Calculated properties

HSE06-D3(BJ)//r2SCAN+rVV10 predicts that the reaction O-H* + GeCl4 → O-GeCl3* + HCl (first ligand exchange) on hydroxylated α-Al2O3(0001) surface bearing 15.3 bridging OH per nm² (1.37 nm² cell) has a computed gap of the thin slab with its surface states (before the step) of 5.66 eV, a highest occupied level of the slab (before the step, relative to vacuum) of -6.32 eV, a lowest unoccupied level of the slab (before the step, relative to vacuum) of -0.67 eV, a computed gap of the thin slab with its surface states (after the step, with any gaseous product gone) of 4.50 eV, a highest occupied level of the slab (after the step, with any gaseous product gone, relative to vacuum) of -6.87 eV and a lowest unoccupied level of the slab (after the step, with any gaseous product gone, relative to vacuum) of -2.37 eV. LAK on r2SCAN geometries predicts that an In atom (bonded to 5 O; to 6 O without the defect; 2.97 Å from the defect) at an O vacancy holding one H (charge -1; as H on metal; the missing O was bonded to 1 In, 2 Ga and 1 Zn; nearest metals Ga at 1.6 Å, Ga at 1.8 Å, Zn at 2.5 Å, In at 2.8 Å and Ga at 3.3 Å) in In-Ga-Zn oxide (amorphous, 2:3:1 metal atomic ratio) (remark: such values missed their lab check, which had only other elements; a learned potential made the glass; metals trap two of the electrons, and in HSE06 such forms are almost never as stable as charge +1) has a quadrupole coupling C_Q of ¹¹⁵In of 184 MHz. G0W0@ωB97X-D3(BJ)//ωB97X-D3(BJ) predicts that gaseous GaF3(thf) (name: trifluoro(tetrahydrofuran)gallium) (remark: not checked against measurements) has a binding energy of occupied level 20 (counted from the highest, with levels of like energy grouped) of 33.9 eV and a binding energy of occupied level 21 (counted from the highest, with levels of like energy grouped) of 35.2 eV. r2SCAN molecular dynamics gives the recoil ejection of Cl from the surface of rearranged form of bare β-Ga2O3(010), then modified (O replaced by 2 Cl: 0.7 per nm²) (kick along the outward normal to the Cl atom, which has 2 Cl-Ga bonds to the surface and is outermost, 1.37 nm² cell at 0 K, one trajectory after a recoil of 5.854 eV) a gain in potential energy (at 98.21 fs) of 4.24 eV. DD-PBE0 on HSE06 geometries predicts that Ti on Hf's site next to interstitial N in monoclinic HfO2 in P21/c (charge 0, spin 1/2, about C1 symmetry, nucleus: O with 3 Hf at 2.05 to 2.09 Å, 3.17 Å from the atom with the most spin) (remark: this charge is never the stable one) has an isotropic ¹⁷O hyperfine coupling a of -8.17 MHz, an axial ¹⁷O hyperfine coupling b (A∥ = a + 2b) of -4.67 MHz, a quadrupole coupling eQVzz/h of ¹⁷O of -1.21 MHz and a net spin on the atom (in its Voronoi cell) of 0.025 electrons. HSE06-D3(BJ)//r2SCAN+rVV10 with a CCSD(T) cluster correction gives the etch step I(g) → I (on the site's own Ge), with none of the surface's bonds parted (the first reaction of I• near the Ge-Ge back bond of (*Ge)3GeI) on Ge(111):H with one H per top Ge (1.25 nm² cell) (remark: not checked against measurements; without the halogen atom's spin-orbit coupling) an adsorption energy before reaction (negative if bound) of -0.38 eV. hybrid DFT (HSE06) gives the point defect Os_Al in wurtzite AlN in P63mc, hexagonal (charge -1, spin 1, about C3v symmetry, nucleus: N with 4 Al at 1.86 to 1.90 Å, 4.79 Å from the atom with the most spin, mean of 6 alike) a net p spin on the atom (in its PAW sphere) of 0.004 electrons. HSE06//r2SCAN+rVV10 predicts that the reaction H(g) → H(surface) on 4H-SiC(0001), with one H on each top Si atom, after adsorbing 12.2 H per nm² (0.98 nm² cell) (remark: r2SCAN+rVV10 missed its lab check on metals; a rebuilt layer, which a real surface needn't reach; on the hexagonally stacked one of this polytype's two terraces) has a mean reaction energy (from zero up to this coverage) of -2.11 eV. LAK on r2SCAN geometries gives an O atom (bonded to 1 Ga and 2 Zn at 1.81 to 1.99 Å) in gallium zinc oxide (amorphous, 1 Ga per 1 Zn) (defect-free, quenched sample 6) (remark: such values missed their lab check; a learned potential made the glass) a quadrupole coupling C_Q of ¹⁷O of 4.82 MHz. hybrid DFT (HSE06) gives F on O's site next to a vacancy of O in ZrSiO4 in I41/amd (charge 0, spin 1/2, about Cs symmetry, nucleus: O with 1 Si at 1.63 Å and 2 Zr at 2.14 to 2.26 Å, 3.05 Å from the atom with the most spin, mean of 2 alike) (remark: this charge is never the stable one) a principal ¹⁷O hyperfine value (smallest in size) of -18.2 MHz, a principal ¹⁷O hyperfine value (middle in size) of -18.3 MHz, a principal ¹⁷O hyperfine value (largest in size) of -34.3 MHz and a core-polarization part of the isotropic ¹⁷O hyperfine coupling of 3.91 MHz. HSE06 on r2SCAN geometries predicts that an O atom (bonded to 2 In and 2 Zn; 3.13 Å from the defect) at an O vacancy with one H 2.4 Å away (charge -1; as H on metal; the missing O was bonded to 2 In and 2 Zn; the metals nearest to the vacant site are In at 1.8 Å, Zn at 2.2 Å, In at 2.4 Å, Zn at 2.4 Å and Zn at 3.5 Å) in indium zinc oxide (amorphous, 1 In per 2 Zn) (remark: such values missed their lab check; a learned potential made the glass; it may ionize in a larger cell; metals trap two of the electrons, and in HSE06 such forms are almost never as stable as charge +1) has a quadrupole coupling C_Q of ¹⁷O of 2.03 MHz. PBEsol + Landauer transport predicts that Co at the Σ3 (111)[1-10] symmetric tilt grain boundary (coherent twin) in fcc Ir (substituting for Ir, 3.12 solute atoms per nm²) (remark: the same calculation in r2SCAN missed its lab check on pure metals' clean boundaries; what a magnetic solute adds depends strongly on the functional; may not be converged) has a specific resistance of one spin channel alone (spin up) of 0.508 fΩ m² and a specific resistance of one spin channel alone (spin down) of 0.289 fΩ m². LAK ΔSCF on r2SCAN geometries predicts that a Zn atom (neighbours O at 1.83, 1.95 and 1.95 Å; nearest metal Zn at 2.76 Å; 3.89 Å from the defect) at an O vacancy (charge +2; the missing O was bonded to 2 Ga and 1 Zn; nearest metals Zn at 2.3 Å, Ga at 2.9 Å, Ga at 2.9 Å, Zn at 3.0 Å and Zn at 3.2 Å) in gallium zinc oxide (amorphous, 1 Ga per 5 Zn) (remark: not checked against measurements; a learned potential made the glass; includes a lasting rearrangement of the glass; without the cell's charged background, about 0.2 eV higher per unit of positive charge) has a core-level Zn 2p binding-energy shift (relative to its element's mean in the defect-free film) of 0.71 eV. r2SCAN on r2SCAN+rVV10 geometries predicts that one HCl molecule in a-SiO2 (normal density, bond-switching model) (remark: not checked against measurements; the glass is a bond-switching model) has a solution energy at the lowest site (from the free gas, negative if bound, median over 5 cells) of -0.20 eV. rev-vdW-DF2 predicts that an adlayer of AlF on Rh(100) (1.16 nm² cell) has a work function (0.9 per nm²) of 5.87 eV, a mean Bader charge per adsorbate (0.9 per nm²) of 1.12 e, a work function (3.4 per nm²) of 5.22 eV, a mean Bader charge per adsorbate (3.4 per nm²) of 1.18 e, a work function (6.9 per nm²) of 5.21 eV and a mean Bader charge per adsorbate (6.9 per nm²) of 1.21 e. HSE06 on r2SCAN+rVV10 geometries gives polar orthorhombic (Pca21) HfO2 with uncompensated vacancies on 3.12% of the O sites (clamped to the polar phase's (111) plane at 0% biaxial strain, in its own lowest orientation, Hf32O62 cell) (remark: not checked against measurements) an energy relative to the polar Pca21 film of 0.0 meV per formula unit. DD-PBE0 on HSE06 geometries gives the point defect Hg_Ga in wurtzite GaN in P63mc, hexagonal (charge +1, spin 1, about Cs symmetry) a net spin on all the Ga atoms of -0.03 electrons, a net spin on all the Hg atoms of 0.15 electrons and a net spin on all the N atoms of 1.88 electrons. rev-vdW-DF2 predicts that the reaction N2H4* → 2 NH2* on Mo(321) precovered with 1.2 PhEt per nm² (1.67 nm² cell, PhEt: ethylbenzene) has a N-N distance in the transition state (breaking bond) of 1.68 Å, a magnitude of the transition state's imaginary frequency (rigid slab) of 539 cm-1, a net Bader charge on the adsorbate in the transition state of -0.14 e and a zero-point correction to the forward barrier of -0.08 eV. r2SCAN+rVV10 gives the etch step (*Si)2(*SiH)Si• + HBr(g) → (*Si)2(*SiH)SiBr + H(g) (the dangling bond taking Br from HBr) on H-terminated Si(100)-(2×1) (one H per dimer atom) (1.18 nm² cell) (remark: not checked against measurements) an adsorption energy before reaction (negative if bound) of -0.30 eV, a reaction energy (from the separated reactants to the separated products) of 0.24 eV, a reaction energy (from the separated reactants to the adsorbed products, before desorption) of 0.20 eV and a desorption energy of the gaseous product of 0.03 eV. HSE06-D3//r2SCAN+rVV10 predicts that C2H4 adsorption on isolated single-layer h-BN without a substrate (coverage 0.74 per nm², intact) (remark: not checked against measurements) has an adsorption energy (negative if bound) of -0.21 eV. hybrid DFT (HSE06) predicts that C on Si's site near the interface of nitrided SiO2 on the polar faces of 4H-SiC (0.9 Å into the amorphous SiO2 from interface 2, the C face, (000-1), of 4H-SiC against nitrided SiO2, at a site bonded to 1 C + 3 O, Fermi level at the VBM of 4H-SiC, against graphite and Si) (remark: one site in one model; its depth differs with its charge; not checked against measurements) has a formation energy (charge +1) of 5.45 eV and a formation energy (charge -1) of 9.42 eV. LAK on r2SCAN geometries gives an O atom (bonded to 2 In and 1 Ga at 1.89 to 2.30 Å) in In-Ga-Zn oxide (amorphous, 2:1:3 metal atomic ratio) (defect-free, quenched sample 3) (remark: such values missed their lab check; a learned potential made the glass) a quadrupole coupling C_Q of ¹⁷O of 4.65 MHz. optB88-vdW//rev-vdW-DF2 gives the elementary step cyclo[C(CH3)(NCH3)N(CH3)SiH]* → cyclo[C(CH3)(NCH3)N(CH3)Si]* + H* on NiSi(010) with mixed Ni/Si termination (lattice setting b < a < c) (remark: not checked against measurements; a bond is so stretched that an adsorbate may be little more than its pieces) a reaction energy (each species adsorbed separately) of -0.13 eV. DFT-PBEsol predicts that the band of the umbrella of CH3 bonded to three Ru (one mode per cell) at the reacting site after the step SiMe3* → SiMe2* + Me* (earlier: SiMe3(NMe2) dissociates at its bond to NMe2) on pristine Ru(0001) slab (1.0 nm² cell) (remark: not checked against measurements; the product may have lower forms) has an infrared intensity (per cell, field normal to the surface) of 11 km/mol. r2SCAN+rVV10 predicts that the band of the symmetric C-H stretch of CH2 bonded to C and Zn (one mode per cell) at the reacting site before the step O-H* + O-ZnEt* → (O)2Zn* + C2H6 (earlier: ZnEt2 binds at O-H and loses Et as C2H6) on amorphous InGaZnO4 with 6.9 OH/nm² (1.2 nm² cell) (remark: not checked against measurements; one small patch, and a learned potential made the glass) has an infrared intensity (per cell, field normal to the surface) of 11 km/mol. r2SCAN ΔSCF on r2SCAN+rVV10 geometries predicts that an F atom (bonded to 2 Ti of the surface) of reacted MoF6 (split into F4MoO (with O from the slab, on O and Ti) and 2 × F (on Ti)) on bare r-TiO2(110) (rutile phase) (coverage 0.87 per nm²) (remark: its lab check passed, but had no case like this; other products may be lower) has a core-level F 1s binding energy (from the vacuum level of the adsorbate-free surface, calibrated to one measured line) of 690.51 eV. HSE06 on r2SCAN geometries predicts that an extra Zr atom in hydrogenated amorphous silicon nitride (SiN:H) with 20% H (charge +4, Fermi level at mid-gap, mean over cells' lowest sites) (remark: not checked against measurements; the glass is a bond-switching model) has a solution energy (against a free Zr atom) of -2.14 eV. r2SCAN+rVV10 + harmonic transition-state theory on rescaled r2SCAN geometries and vibrations gives interstitial O (O_i) diffusion in trigonal W2C in P-31m, trigonal (in the fastest direction, within the (001) plane, under 1 bar of O2, as if the solution stayed dilute and no compound formed) (remark: not checked against measurements) a log10 of the permeability in atoms/(m s) (800 °C) of 15.0. ωB97X-D3(BJ) gives the reactant complex of the gas-phase insertion Al(CH3)2Cl + GeH2 → Al(GeH2CH3)(CH3)Cl (singlet) an entropy at 298 K and 1 bar relative to the separated reactants of -160.8 J/(mol K), a Cl-Ge distance (additional bond between the two reactants) of 2.38 Å, a Cl-Ge Mayer bond order (additional bond between the two reactants) of 0.59 and a total Hirshfeld charge on the first reactant's atoms of -0.05 e. PBEsol on HSE06 geometries gives the point defect Au_C in cubic diamond (C) (charge +1, spin 1, about C3v symmetry, nucleus: C with 4 C at 1.52 to 1.55 Å, 3.94 Å from the atom with the most spin, mean of 6 alike) an isotropic ¹³C hyperfine coupling a of 15.4 MHz, an axial ¹³C hyperfine coupling b (A∥ = a + 2b) of 2.19 MHz and a net spin on the atom (in its Voronoi cell) of 0.034 electrons. LAK on r2SCAN geometries predicts that a Ga atom (neighbours O at 1.88, 1.95, 1.99, 2.01 and 2.04 Å; nearest metal Ga at 2.96 Å; 1.82 Å from the defect) at an O vacancy (charge +1; the missing O was bonded to 3 Ga; nearest metals Ga at 1.8 Å, Ga at 1.9 Å, Ga at 2.2 Å, Zn at 2.8 Å and Ga at 3.5 Å) in In-Ga-Zn oxide (amorphous, 1:2:1 metal atomic ratio) (remark: not checked against measurements; a learned potential made the glass; the isotropic part lacks core polarization; this form is never the stable one in HSE06) has an isotropic ⁶⁹Ga hyperfine coupling of 63.0 MHz, a principal ⁶⁹Ga hyperfine value (smallest in size) of 47.0 MHz, a principal ⁶⁹Ga hyperfine value (middle in size) of 49.0 MHz and a principal ⁶⁹Ga hyperfine value (largest in size) of 94.0 MHz. LAK on r2SCAN geometries predicts that a Ga atom (bonded to 6 O; 3.44 Å from the defect) at an O vacancy (charge +2; the missing O was bonded to 4 In; nearest metals In at 2.0 Å, In at 2.2 Å, In at 2.3 Å, In at 2.3 Å and Ga at 3.4 Å) in In-Ga-Zn oxide (amorphous, 10:1:1 metal atomic ratio) (remark: such values missed their lab check; a learned potential made the glass) has a quadrupole coupling C_Q of ⁷¹Ga of -8.4 MHz.